Formula & Method & Minimum atom–atom distance between film and substrate [Å] & Interfacial dipole [eV] \\
\hline
cubic HfRu (100)/orthorhombic Ag₂BaSnS₄ (001) interface, fit 3 & r2SCAN+rVV10 & 2.52 & -0.496 \\
P63/mmc Ru(0001) on R-3m Sr2NI(0001) & r2SCAN+rVV10 & 2.70 & 1.28 \\
Fm-3m LaBi(100) on R-3 Y6WO12(11-20) & r2SCAN+rVV10 & 2.38 & 2.44 \\
Cmcm ZrSi2(010) on Pbcn CaNb2O6(010) & r2SCAN+rVV10 & 2.05 & -0.407 \\